Crystal & System & Theory & Remark & Result \\
\hline
amorphous indium gallium oxide with an atomic In:Ga ratio of 3:1 & metal with a share of the trapped electrons at an O vacancy (charge 0) & HSE06 ΔSCF on r2SCAN geometries & not checked against measurements; a learned potential made the glass; some sites may ionize in a larger cell; some sites aren't minima in HSE06 & core-level Ga 2p binding-energy shift (relative to its element's mean in the defect-free film, mean over 14 sites where that is Ga) -0.52 eV; core-level Ga 2p binding-energy shift (relative to its element's mean in the defect-free film, lowest of 14 sites where that is Ga) -1.39 eV; core-level Ga 2p binding-energy shift (relative to its element's mean in the defect-free film, highest of 14 sites where that is Ga) -0.14 eV; scatter (1σ) of the core-level Ga 2p binding-energy shift (over 14 sites where that is Ga) 0.33 eV \\
SiO$_2$(101) (α-cristobalite, OSiMe3: 2.4 nm⁻², OH: 2.4 nm⁻²) & S atom (in a molecule with no bond to the surface; bonded to 3 O and C) of intact adsorbed MeSO3H, surface coverage 0.61 nm⁻² & r2SCAN ΔSCF on r2SCAN+rVV10 geometries & its lab check passed, but had no case like this; one of several forms of this termination & core-level S 2p3/2 binding energy (from the vacuum level of the adsorbate-free surface, calibrated to one measured line) 173.72 eV \\
F-covered AlN(0001) (3 F per 4 topmost Al) & F atom (bonded to H, and to Al of the surface) of intact adsorbed HF, surface coverage 1.00 nm⁻² & r2SCAN+rVV10 & the slab has an unscreened polarization field; partly dissociated, with a bond stretched by over 18%; a bond of the surface opens & bond length F-H 1.16 Å; bond length F-Al (to the surface) 1.77 Å; height above the adsorbate-free surface's top heavy atom 0.0 Å \\
ordered In$_{0.5}$Ga$_{0.5}$As & primary knock-on indium atom, CuAu-ordered zinc blende, PKA bonded to 4 As, 144-atom supercell, 0 K, recoil ≈3° off [001], 50° from the nearest bond direction, impact parameter 2.0 Å to the As atom 1.7 Å ahead & r2SCAN molecular dynamics & - & farthest excursion of the struck atom (after a recoil of 18.8 eV) 6.12 Å; farthest excursion of the struck atom (after a recoil of 20.6 eV) 6.27 Å \\